Simulation summary

| compound | symmetry | case | method | ionisation energy [eV] |
|---|---|---|---|---|
| (10-10) Zn6S5Se surface | P31m | thickness t = 11.4 Å | GGA-PBEsol | 6.0 |
| ScCuO2 | - | (11-20) slab, thickness ≈ 10 Å, Y substituted for the outermost Sc | GGA-PBEsol | 3.4 |